Formula, Case, Method, Remark, Electric quadrupole coupling constant C_Q of the O-17 nucleus [MHz], EFG tensor asymmetry
amorphous Ga-Zn-O with Ga:Zn = 1:5, "O atom (neighbours Zn at 1.96 Å (which has 4 O), Zn at 1.97 Å (3 O), Zn at 2.05 Å (4 O), Zn at 2.09 Å (4 O); 2.95 Å from the defect) at an O vacancy (charge 0; the missing O was bonded to 2 Ga and 1 Zn; nearest metals Ga at 1.6 Å, Ga at 1.8 Å, Zn at 2.5 Å, Zn at 3.0 Å and Zn at 3.4 Å)", r2SCAN, "such values missed their lab check; a learned potential made the glass; the sign means little, as η is near 1", -2.59, 0.94